Calculated properties

With r²SCAN, we obtain for Ca2Cs3H7 (space group I4/mmm, tetragonal) a Pugh's ratio B/G of 1.49, a v_l of 3.42 km s⁻¹, a transverse speed of sound of 2.04 km s⁻¹, a Debye-averaged speed of sound of 2.25 km s⁻¹, a Θ_D of 240 K and a minimum lattice thermal conductivity κ_min of 0.53 W/m·K. With r²SCAN, we obtain for Zn2BaO3 (space group Immm, orthorhombic) a Pugh's ratio B/G of 2.30, a v_l of 5.54 km s⁻¹, a transverse speed of sound of 2.91 km s⁻¹, a Debye-averaged speed of sound of 3.25 km s⁻¹, a Θ_D of 409 K and a minimum lattice thermal conductivity κ_min of 1.1 W/m·K. Calculations on In4YLa5 (space group P4/mmm, tetragonal) with r²SCAN (remark: metallic, and in good metals electrons carry most of the heat) yield a Pugh's ratio B/G of 2.20, a v_l of 3.39 km s⁻¹, a transverse speed of sound of 1.81 km s⁻¹, a Debye-averaged speed of sound of 2.02 km s⁻¹, a Θ_D of 189 K and a minimum lattice thermal conductivity κ_min of 0.38 W/m·K. Calculations on Fe3PdPt2 (space group Imma) with r²SCAN (remark: metallic, and in good metals electrons carry most of the heat) yield a Pugh's ratio B/G of 2.49, a v_l of 4.86 km s⁻¹, a transverse speed of sound of 2.48 km s⁻¹, a Debye-averaged speed of sound of 2.78 km s⁻¹, a Θ_D of 345 K and a minimum lattice thermal conductivity κ_min of 0.95 W/m·K. Calculations on Pd12Ti3Sc (space group P4/mmm, tetragonal) with r²SCAN (remark: metallic, and in good metals electrons carry most of the heat) yield a Pugh's ratio B/G of 2.03, a v_l of 5.53 km s⁻¹, a transverse speed of sound of 3.01 km s⁻¹, a Debye-averaged speed of sound of 3.36 km s⁻¹, a Θ_D of 406 K and a minimum lattice thermal conductivity κ_min of 1.1 W/m·K. With r²SCAN, we obtain for SnZr3CN (space group P-3m1, trigonal) (remark: metallic, and in good metals electrons carry most of the heat) a Pugh's ratio B/G of 1.60, a v_l of 6.51 km s⁻¹, a transverse speed of sound of 3.80 km s⁻¹, a Debye-averaged speed of sound of 4.21 km s⁻¹, a Θ_D of 499 K and a minimum lattice thermal conductivity κ_min of 1.2 W/m·K. With r²SCAN, we obtain for BiAl2Ca5 (space group I4/mcm, tetragonal) (remark: metallic, and in good metals electrons carry most of the heat) a Pugh's ratio B/G of 1.58, a v_l of 4.33 km s⁻¹, a transverse speed of sound of 2.54 km s⁻¹, a Debye-averaged speed of sound of 2.82 km s⁻¹, a Θ_D of 266 K and a minimum lattice thermal conductivity κ_min of 0.53 W/m·K. With r2SCAN+rVV10, we obtain for CH5NaO6P2 (space group P21/c) a Pugh's ratio B/G of 1.49, a v_l of 4.95 km s⁻¹, a transverse speed of sound of 2.94 km s⁻¹, a Debye-averaged speed of sound of 3.26 km s⁻¹, a Θ_D of 450 K and a minimum lattice thermal conductivity κ_min of 1.3 W/m·K. Calculations on Cu2Bi2YO4Te2 (space group I4/mmm, tetragonal) with r2SCAN+rVV10 (remark: metallic, and in good metals electrons carry most of the heat) yield a Pugh's ratio B/G of 1.82, a v_l of 3.95 km s⁻¹, a transverse speed of sound of 2.23 km s⁻¹, a Debye-averaged speed of sound of 2.48 km s⁻¹, a Θ_D of 281 K and a minimum lattice thermal conductivity κ_min of 0.68 W/m·K. Calculations on Al6PtLa (space group P4/mmm, tetragonal) with r²SCAN (remark: metallic, and in good metals electrons carry most of the heat) yield a Pugh's ratio B/G of 1.68, a v_l of 5.71 km s⁻¹, a transverse speed of sound of 3.29 km s⁻¹, a Debye-averaged speed of sound of 3.65 km s⁻¹, a Θ_D of 404 K and a minimum lattice thermal conductivity κ_min of 0.94 W/m·K. Calculations on Ti2TaW2Mo4 (space group C2/m) with r²SCAN (remark: metallic, and in good metals electrons carry most of the heat) yield a Pugh's ratio B/G of 2.57, a v_l of 5.39 km s⁻¹, a transverse speed of sound of 2.73 km s⁻¹, a Debye-averaged speed of sound of 3.06 km s⁻¹, a Θ_D of 361 K and a minimum lattice thermal conductivity κ_min of 0.95 W/m·K. Calculations on Cu4Y3P4O2 (space group I4/mmm, tetragonal) with r²SCAN (remark: metallic, and in good metals electrons carry most of the heat) yield a Pugh's ratio B/G of 2.15, a v_l of 5.50 km s⁻¹, a transverse speed of sound of 2.95 km s⁻¹, a Debye-averaged speed of sound of 3.29 km s⁻¹, a Θ_D of 395 K and a minimum lattice thermal conductivity κ_min of 1.0 W/m·K. With r²SCAN, we obtain for BeNaAs (space group P63/mmc, hexagonal) a Pugh's ratio B/G of 1.28, a v_l of 5.56 km s⁻¹, a transverse speed of sound of 3.44 km s⁻¹, a Debye-averaged speed of sound of 3.80 km s⁻¹, a Θ_D of 426 K and a minimum lattice thermal conductivity κ_min of 0.98 W/m·K. With r²SCAN, we obtain for V4TiSi3 (space group I4/mcm, tetragonal) (remark: metallic, and in good metals electrons carry most of the heat) a Pugh's ratio B/G of 1.27, a v_l of 7.38 km s⁻¹, a transverse speed of sound of 4.57 km s⁻¹, a Debye-averaged speed of sound of 5.04 km s⁻¹, a Θ_D of 632 K and a minimum lattice thermal conductivity κ_min of 1.6 W/m·K. Calculations on Pd8Mn2As (space group P4/mmm, tetragonal) with r²SCAN (remark: metallic, and in good metals electrons carry most of the heat) yield a Pugh's ratio B/G of 2.69, a v_l of 4.83 km s⁻¹, a transverse speed of sound of 2.41 km s⁻¹, a Debye-averaged speed of sound of 2.70 km s⁻¹, a Θ_D of 324 K and a minimum lattice thermal conductivity κ_min of 0.87 W/m·K. Calculations on Al3Nb4Zr2C3 (space group C2/c, monoclinic) with r²SCAN (remark: metallic, and in good metals electrons carry most of the heat) yield a Pugh's ratio B/G of 1.54, a v_l of 7.14 km s⁻¹, a transverse speed of sound of 4.21 km s⁻¹, a Debye-averaged speed of sound of 4.67 km s⁻¹, a Θ_D of 560 K and a minimum lattice thermal conductivity κ_min of 1.4 W/m·K.